DFT results

| Compound | Symmetry | Case | Theory | Remark | ¹⁷O HFC principal value Aii (lowest in magnitude) [MHz] | Intermediate-magnitude principal value of the ¹⁷O hyperfine tensor [MHz] | Principal component of A(¹⁷O) with the largest absolute value [MHz] | Core-polarization contribution to the ¹⁷O isotropic hyperfine coupling constant [MHz] |
|---|---|---|---|---|---|---|---|---|
| quartz (SiO2) | P3_221 | defect pair of S substituting for O and P substituting for Si, charge 0, spin 1/2, about C1 symmetry, nucleus: O with 1 P at 1.59 Å and 1 Si at 1.63 Å, 1.59 Å from the atom with the most spin | hybrid DFT (HSE06) | this charge is never the stable one | -18.3 | -19.2 | -25.5 | 0.54 |